Computed values

DFT (PBEsol) gives ordered Hf0.5Ti0.5C (space group Pmmn) (fixed HfZrC2 cell) an EPC constant λ of 0.325 and an electronic mean free path ℓ at room temperature of 9.615 nm.
r2SCAN meta-GGA gives L21 MgNi2Sb (remark: without LO-TO splitting) a highest optical phonon frequency at Γ of 282 cm^-1.
DFT-LDA predicts that MgNi2Al (space group P4/mmm) has a wavenumber of the lowest-lying optical phonon at the Brillouin zone centre (negative if imaginary) of 106.0 cm^-1.
HSE06 hybrid DFT predicts that chalcopyrite ZnSiSb2 ((100)-plane biaxial strain: +1%) (remark: without LO-TO splitting) has a highest optical phonon frequency at Γ of 346 cm^-1.
SevenNet-0 (machine-learned potential) gives Nb2AgC (space group R-3m) a formation enthalpy of -0.34 eV/atom.
HSE12 predicts that Sn2S (space group P63/mmc) has a volume per atom of 24.1 A^3/atom.
HSE06 hybrid DFT gives NiSiO3 (space group R-3) (-2.25% [0001] uniaxial strain, lateral dimensions fixed) (remark: without LO-TO splitting) a highest optical phonon frequency at Γ of 825 cm^-1.
HSE06 hybrid DFT predicts that MgScIrNi (space group F-43m) has a wavenumber of the lowest-lying optical phonon at the Brillouin zone centre (negative if imaginary) of 146.1 cm^-1.
SevenNet-0 (machine-learned potential) predicts that Ba3BeN2O (space group P4/mmm) has a formation enthalpy of -1.26 eV/atom.
r2SCAN+rVV10 gives Ge3C (space group P3m1) ((10-10)-plane biaxial strain: -1.6%) a DOS within ~0.2 eV of EF of 0.150 states/eV per atom, a mean magnitude of the group velocity on the Fermi surface of 4.157 10⁵ m/s, a strain-induced change in total energy of 6.663 meV/atom and a half-trace of the in-plane stress tensor (compression negative) of -3.903 GPa.
r2SCAN meta-GGA predicts that GaAsS4 (space group I-4) (remark: doubtful: two programs disagree under PBEsol) has a mean distance d_avg of the 4 nearest atoms from the Ga site of 2.289 Å.
DFT (PBEsol) predicts that Cd3BiClI2 (space group Pm) has a formation enthalpy of -0.48 eV/atom.